Simulation summary

Crystal	System	Functional	Remark	log10(uptake rate on bare Si / uptake rate on Al2O3) at 600 °C (lower bound)	Upper limit of log10 selectivity (ratio of uptake rates) for bare Si over Al2O3 at 600 °C
bare (100) face of silicon (asymmetric dimers, p(2×2) periodicity) versus noncrystalline Al2O3 carrying 7.2 OH groups per square nanometre	initial uptake of SiH4 with no inhibitor, precursor pressure at the surface 10 Pa	transition-state theory on rev-vdW-DF2//r²SCAN+rVV10 (no better than guessing on published processes)	this method missed its lab check on sticking probabilities; first steps on ideal surfaces, not a film's selectivity; one patch of a glass that a learned potential made; the limits are for a further step that takes 1 s or no time; the slab has a lower form; this approach missed its lab check on selectivity; uptake on Al2O3 is rough	1.2	2.7